Calculated properties

When LuAlO₃ (LuAP) [R3m] is calculated with Hartree-Fock, the R at 589 nm is 5.653 %, the refractive index n (λ = 589 nm) is 1.624, the extinction coefficient k at 589 nm is 0.000, the refractive index n (λ = 193 nm) is 1.669 and the extinction coefficient k at 193 nm is 0.000. When LuAlO3 (Pnma) is measured, the refractive index is 1.94 (298 K, Ce-activated).

We ran PBEsol on Co₂FePtNi₂ [P4mm] and found that its R at 589 nm is 68.53 %, its refractive index n (λ = 193 nm) is 1.152 and its extinction coefficient k at 193 nm is 1.812.

When TiMoNiGa₅ [Pmm2] is calculated with r2SCAN, the R at 589 nm is 45.29 %, the refractive index n (λ = 589 nm) is 3.398, the extinction coefficient k at 589 nm is 2.345, the refractive index n (λ = 193 nm) is 1.766 and the extinction coefficient k at 193 nm is 3.028.

We ran LDA on C49 zirconium disilicide and found that its R at 589 nm is 54.02 %, its refractive index n (λ = 589 nm) is 4.468, its extinction coefficient k at 589 nm is 2.995, its refractive index n (λ = 193 nm) is 1.465 and its extinction coefficient k at 193 nm is 2.984. Experiment gives it a refractive index of 3.544.

We ran PBEsol on Nb₃TiC₂N₂ [P3m1] and found that its R at 589 nm is 43.30 %, its refractive index n (λ = 589 nm) is 3.681, its extinction coefficient k at 589 nm is 2.015, its refractive index n (λ = 193 nm) is 2.307 and its extinction coefficient k at 193 nm is 2.232.

When Pb3Au2Zn2P4 [P-3m1] is calculated with PBEsol, the R at 589 nm is 56.23 %, the refractive index n (λ = 589 nm) is 4.313, the extinction coefficient k at 589 nm is 3.344, the refractive index n (λ = 193 nm) is 1.031 and the extinction coefficient k at 193 nm is 2.080.

We ran LAK on Ba4Al2Ge2AsP [Pm] (remark: doubtful) and found that its R at 589 nm is 37.27 %, its refractive index n (λ = 589 nm) is 3.622, its extinction coefficient k at 589 nm is 1.317 and its refractive index n (λ = 193 nm) is 1.286.

We ran r2SCAN on Zn3Lu4Ga [P4/mmm] and found that its R at 589 nm is 57.06 %, its refractive index n (λ = 589 nm) is 3.121, its extinction coefficient k at 589 nm is 3.477, its refractive index n (λ = 193 nm) is 1.313 and its extinction coefficient k at 193 nm is 1.468.

When D022 NbPd3 [I4/mmm] is calculated with TM, the R at 589 nm is 54.50 %, the refractive index n (λ = 589 nm) is 5.028, the extinction coefficient k at 589 nm is 2.804, the refractive index n (λ = 193 nm) is 0.874 and the extinction coefficient k at 193 nm is 2.296.

When In5GaP3Sb3 [P3m1] is calculated with r2SCAN, the R at 589 nm is 38.07 %, the refractive index n (λ = 589 nm) is 3.968, the extinction coefficient k at 589 nm is 0.973, the refractive index n (λ = 193 nm) is 1.024 and the extinction coefficient k at 193 nm is 2.332.

We ran G0W0+BSE on Sr2HfTiO6 [P4/mmm] (at 10 GPa) and found that its R at 589 nm is 14.21 % and its refractive index n (λ = 589 nm) is 2.210.

When HfTa₂Pt₂S₁₀ [C2/m] (pressure: 1.5 GPa) is calculated with rev-vdW-DF2, the R at 589 nm is 37.27 %, the refractive index n (λ = 589 nm) is 3.149, the extinction coefficient k at 589 nm is 1.693, the refractive index n (λ = 193 nm) is 2.223 and the extinction coefficient k at 193 nm is 1.588.

When Au2HgSnS2Te2 [Fmm2] is calculated with PBEsol, the R at 589 nm is 34.00 %, the refractive index n (λ = 589 nm) is 3.048, the extinction coefficient k at 589 nm is 1.445, the refractive index n (λ = 193 nm) is 1.530 and the extinction coefficient k at 193 nm is 1.902.

We ran rev-vdW-DF2 on VSn₂TaTe₇Se [Pm] (pressure: 2 GPa) and found that its R at 589 nm is 49.35 %, its refractive index n (λ = 589 nm) is 2.918, its extinction coefficient k at 589 nm is 2.774, its refractive index n (λ = 193 nm) is 1.145 and its extinction coefficient k at 193 nm is 2.082.

We ran SCAN on K₂BaPtO₄ [I4̄m2] and found that its R at 589 nm is 24.45 %, its refractive index n (λ = 589 nm) is 1.375, its extinction coefficient k at 589 nm is 1.280, its refractive index n (λ = 193 nm) is 2.409 and its extinction coefficient k at 193 nm is 0.925.

We ran r²SCAN+rVV10 on Cr3RuAl4 [P4/mmm] and found that its R at 589 nm is 47.81 %, its refractive index n (λ = 589 nm) is 3.439, its extinction coefficient k at 589 nm is 2.579, its refractive index n (λ = 193 nm) is 2.373 and its extinction coefficient k at 193 nm is 1.859.

When Au₆ZnGa [Cmmm] is calculated with PBEsol, the R at 589 nm is 75.00 %, the refractive index n (λ = 589 nm) is 1.071, the extinction coefficient k at 589 nm is 3.583, the refractive index n (λ = 193 nm) is 1.587 and the extinction coefficient k at 193 nm is 1.705.

We ran PBEsol on BiFeO₃ (bismuth ferrite) [R3̄c] (remark: doubtful) and found that its R at 589 nm is 29.20 %, its refractive index n (λ = 589 nm) is 2.772, its extinction coefficient k at 589 nm is 1.197, its refractive index n (λ = 193 nm) is 1.970 and its extinction coefficient k at 193 nm is 1.978. Experimentally, BiFeO3 (R3c) has a refractive index of 2.6 (film, at 635 nm, transmission).

When Ga₄N₃P [R3m] is calculated with r2SCAN, the R at 589 nm is 18.97 %, the refractive index n (λ = 589 nm) is 2.542, the extinction coefficient k at 589 nm is 0.040, the refractive index n (λ = 193 nm) is 2.673 and the extinction coefficient k at 193 nm is 2.057.

We ran r²SCANh on 4H-germanium (shear strain of +1.5% between the [112̄0] and [11̄00] directions) (remark: doubtful: the k-mesh, or the interpolation on it, may be too coarse) and found that its R at 589 nm is 41.43 % and its refractive index n (λ = 589 nm) is 4.574. Experimentally, unstrained Ge (Fd-3m) has a refractive index of 4 (rounded).

We ran PBEsol on magnesium aluminate spinel [Fd3̄m] (uniaxial [111] strain of -0.75%) and found that its R at 589 nm is 7.931 %, its refractive index n (λ = 589 nm) is 1.784, its extinction coefficient k at 589 nm is 0.000, its refractive index n (λ = 193 nm) is 2.034 and its extinction coefficient k at 193 nm is 0.205. Experiment gives unstrained MgAl2O4 (Fd-3m) a refractive index of 1.72 (mean index).

We ran mTASK on Cd₂HgSSe₂ [P3̄m1] and found that its R at 589 nm is 28.66 %, its refractive index n (λ = 589 nm) is 3.265, its extinction coefficient k at 589 nm is 0.342, its refractive index n (λ = 193 nm) is 1.525 and its extinction coefficient k at 193 nm is 1.838.

We ran PBEsol on Ta3Co5 [Cmmm] and found that its R at 589 nm is 59.30 % and its refractive index n (λ = 193 nm) is 1.123.

We ran PBEsol on CuNi₂AuIn₂ [Cmmm] and found that its R at 589 nm is 58.84 %, its refractive index n (λ = 589 nm) is 2.179, its extinction coefficient k at 589 nm is 3.327, its refractive index n (λ = 193 nm) is 1.038 and its extinction coefficient k at 193 nm is 1.825.

We ran rev-vdW-DF2 on TiSnPtSe₆ [P3m1] (uniaxial [11̄00] strain of +2%) and found that its R at 589 nm is 46.61 %, its refractive index n (λ = 589 nm) is 3.482, its extinction coefficient k at 589 nm is 2.449, its refractive index n (λ = 193 nm) is 1.378 and its extinction coefficient k at 193 nm is 2.143.

We ran revTPSS on Hf₆Bi₂P [P6̄2m] and found that its R at 589 nm is 60.10 %, its refractive index n (λ = 589 nm) is 3.671, its extinction coefficient k at 589 nm is 3.870, its refractive index n (λ = 193 nm) is 1.908 and its extinction coefficient k at 193 nm is 2.280.

We ran PBEsol on ZrTaNb [P3m1] ((0001)-plane biaxial strain: -3.6%, cell clamped out of plane) and found that its R at 589 nm is 66.15 %, its refractive index n (λ = 589 nm) is 2.046, its extinction coefficient k at 589 nm is 3.860, its refractive index n (λ = 193 nm) is 1.146 and its extinction coefficient k at 193 nm is 3.060.

When CoPt₂Ni₃Si₆ [P4mm] (uniaxial [110] strain of -0.5%) is calculated with PBEsol, the R at 589 nm is 50.56 %, the refractive index n (λ = 589 nm) is 3.531, the extinction coefficient k at 589 nm is 2.835, the refractive index n (λ = 193 nm) is 1.876 and the extinction coefficient k at 193 nm is 2.523.

We ran r2SCAN on Mn₂FePtPd₂ [P4mm] (uniaxial [110] strain of +3%) (remark: not the ground state) and found that its R at 589 nm is 51.76 %, its refractive index n (λ = 589 nm) is 2.352, its extinction coefficient k at 589 nm is 2.875, its refractive index n (λ = 193 nm) is 1.071 and its extinction coefficient k at 193 nm is 1.802.

When Mg6Rh2Pt [P-3m1] (-1% biaxial strain in the (0001) plane) is calculated with r2SCAN, the R at 589 nm is 56.20 %, the refractive index n (λ = 589 nm) is 2.208, the extinction coefficient k at 589 nm is 3.142, the refractive index n (λ = 193 nm) is 0.990 and the extinction coefficient k at 193 nm is 1.641.

When AgInOS [P21/c] (on the lattice of AgGaOS) is calculated with GW (G₀W₀@r²SCAN), the R at 589 nm is 22.93 %, the refractive index n (λ = 589 nm) is 2.816, the extinction coefficient k at 589 nm is 0.230, the refractive index n (λ = 193 nm) is 2.111 and the extinction coefficient k at 193 nm is 1.643.

We ran r2SCAN on Cr₄NiGaC₂ [P6̄m2] and found that its R at 589 nm is 59.16 %, its refractive index n (λ = 589 nm) is 3.338, its extinction coefficient k at 589 nm is 3.725, its refractive index n (λ = 193 nm) is 1.868 and its extinction coefficient k at 193 nm is 2.930.